Simulation summary

With r2SCAN+rVV10, we obtain for a C atom (in a molecule with no bond to the surface; bonded to 2 H and 2 C; C-C 1.52 Å) of intact adsorbed butanal on α-cristobalite SiO2(101) with 4.9 single silanols per nm² (coverage 0.61 per nm²) (remark: at best metastable, as a reacted form is lower) a bond length C-H of 1.09 Å and a height above the adsorbate-free surface's top heavy atom of 1.5 Å.